Computed values

hexagonal As3 K2 Mo3 (P-6m2); GAM; electronic DOS in a window of about ±0.4 eV centered on the Fermi energy 0.529 states/eV per atom
rhombohedral Co1 Pt1 (R3m); LDA; electronic DOS in a window of about ±0.4 eV centered on the Fermi energy 1.234 states/eV per atom; spin polarization near the Fermi level -43.39 %; largest on-site spin moment 1.816 μB; vs observed: Co1 Pt1 (CuAuI type, P4/mmm): ordered moment = 1.6 μB (for Co, atomically ordered)
tetragonal Mn1 Pt2 Ta1 (I4/mmm), substitutional Nb impurity at the Ta site, 1 in every 9 substituted; HISS; electronic DOS in a window of about ±0.4 eV centered on the Fermi energy 0.349 states/eV per atom; spin polarization near the Fermi level -35.48 %; net spin magnetisation per cell 30.88 μB; largest on-site spin moment 4.127 μB
trigonal Al2 O9 Sr3 Zr1 (P-3m1), neutral Al vacancy, calculated in a cell of 45 atoms; HSE06; electronic DOS in a window of about ±0.4 eV centered on the Fermi energy 0.505 states/eV per atom
tetragonal Pd5 Se1 Sn1 (P4/mmm), neutral Sn on the Pd site (11-fold site), calculated in a cell of 28 atoms; SG4; electronic DOS in a window of about ±0.4 eV centered on the Fermi energy 0.534 states/eV per atom
cubic Co2 Mn1 Sn1 (Fm-3m), substitutional Ga impurity at the Sn site, Ga doping level: 25%; rMS-RPBEl; electronic DOS in a window of about ±0.4 eV centered on the Fermi energy 0.495 states/eV per atom; spin polarization near the Fermi level 44.97 %; net spin magnetisation per cell 19.25 μB; largest on-site spin moment 3.428 μB
tetragonal Ca3 In12 Sn1 (P4/mmm), substitutional Mg impurity at the In site (site 3 of 5), 1 in every 24 substituted; r2SCAN+rVV10; electronic DOS in a window of about ±0.4 eV centered on the Fermi energy 0.441 states/eV per atom
ScHfCuGa (F-43m), neutral Sc-on-Cu antisite, 32-atom cell; r2SCAN+D3(BJ)-ATM; electronic DOS in a window of about ±0.4 eV centered on the Fermi energy 0.593 states/eV per atom; spin polarization near the Fermi level 10.81 %; net spin magnetisation per cell 9.201 μB; largest on-site spin moment 0.932 μB
cubic Fe4 W1 Zn1 (F-43m); HISS; electronic DOS in a window of about ±0.4 eV centered on the Fermi energy 0.366 states/eV per atom; spin polarization near the Fermi level 4.68 %; largest on-site spin moment 2.831 μB
rhombohedral As3 Co3 Ni1 S5 (R3), substitutional Cu impurity at the Co site, 1 in every 6 substituted; r2SCAN; electronic DOS in a window of about ±0.4 eV centered on the Fermi energy 0.448 states/eV per atom
rhombohedral N2 Ta1 Y1 (R-3m), substitutional Lu impurity at the Y site, 1 in every 7 substituted; PBEsol; electronic DOS in a window of about ±0.4 eV centered on the Fermi energy 0.325 states/eV per atom
hexagonal Ga1 In1 Pd2 Ti2 (P-6m2), neutral Ga on the In site, calculated in a cell of 36 atoms; HISS; electronic DOS in a window of about ±0.4 eV centered on the Fermi energy 0.473 states/eV per atom
tetragonal Mo1 Ni2 Si2 (P4/mbm); PBEsol; electronic DOS in a window of about ±0.4 eV centered on the Fermi energy 0.262 states/eV per atom
orthorhombic Mg2 Pd3 Pt1 (Cmmm), neutral B interstitial, calculated in a cell of 36 atoms; PBEsol; electronic DOS in a window of about ±0.4 eV centered on the Fermi energy 0.445 states/eV per atom
Y3In4 (R-3), Zn substituting for In (8-fold site), 1 in 16; r2SCAN; electronic DOS in a window of about ±0.4 eV centered on the Fermi energy 0.596 states/eV per atom
trigonal C1 Si11 (P3m1), substitutional Ge impurity at the C site, 1 in every 4 substituted; LDA; electronic DOS in a window of about ±0.4 eV centered on the Fermi energy 0.080 states/eV per atom